corundum (Al₂O₃), Hf on the Al site, in its lowest form at each charge
functional: HSE06
remark: not checked against measurements
transition level above valence band (0/-1): 7.45 eV
pressure coefficient of the transition level's height above the valence band (0/-1): 36 meV/GPa
pressure coefficient of the transition level's depth below the conduction band (0/-1): 15 meV/GPa